Simulation summary

low-density a-InGaZnO4 (ρ = 5.53 g/cm³), In atom (neighbours O at 2.17, 2.17, 2.20, 2.22, 2.29 and 2.31 Å; nearest metal Zn at 3.04 Å; 4.66 Å from the defect) at an O vacancy (charge +1; the missing O was bonded to 1 Ga and 2 Zn; nearest metals Ga at 1.6 Å, Zn at 1.9 Å, Ga at 3.0 Å, Zn at 3.2 Å and Ga at 3.7 Å) by LAK on r2SCAN geometries (remark: not checked against measurements; a learned potential made the glass; the isotropic part lacks core polarization; this form is never the stable one in HSE06) -> isotropic ¹¹⁵In hyperfine coupling 30.7 MHz, principal ¹¹⁵In hyperfine value (smallest in size) 30.0 MHz, principal ¹¹⁵In hyperfine value (middle in size) 30.5 MHz, principal ¹¹⁵In hyperfine value (largest in size) 31.6 MHz